Task: estimate the HISS result for monoclinic zirconium molybdate in C2/c, No. 15 (-2% uniaxial strain parallel to [100]).
Answer: calculated bandgap energy 5.06 eV

Task: estimate the rev-vdW-DF2 result for TlLiS in P4/nmm, No. 129.
Answer: incompressibility 27 GPa

Task: estimate the GGA-PBEsol result for Hg2PbS3 in Cc, No. 9.
Answer: incompressibility 30 GPa

Q: What does PET-OMAD-S (machine-learned potential) give for Li2CsTeCl in I4mm, No. 107 (remark: without LO-TO splitting)?
A: The ω_max(Γ) is 379 cm⁻¹.

Task: estimate the r²SCAN result for AlGa2ScN4 in Pmm2, No. 25 (+2% uniaxial strain parallel to [100]).
Answer: unit cell dimension a 3.288 Å, b lattice parameter 6.565 Å, lattice parameter c 4.445 Å, density ρ 4.627 g cm⁻³, mean distance to the closest neighbouring atom 1.944 Å and d_min(Al–first shell) 1.877 Å

Task: estimate the HSE06 result for AgCuS in P63/mmc (on the lattice of NaCuS).
Answer: lowest Γ-point phonon frequency excluding acoustic modes (imaginary reported as negative) -37.05 cm⁻¹

Q: What does LDA give for indium(III) arsenate (InAsO4) in Cmmm, No. 65?
A: The G_Hill is 80.92 GPa, the aggregate Young's modulus Y (VRH) is 213.0 GPa, the ν (Hill average) is 0.316, the longitudinal sound speed in the polycrystalline material is 6.853 km/s, the polycrystalline transverse sound velocity is 3.554 km/s and the Debye temperature from elastic constants is 533.2 K.

Task: estimate the PBEsol+D3(BJ) result for Cd3SbBr2Cl in Pm, No. 6 (remark: doubtful: it includes the strain energy of another functional's geometry).
Answer: Cd3SbBr3–Cd3SbCl3 mixing energy (Pm endmembers as reference) 3.803 meV atom⁻¹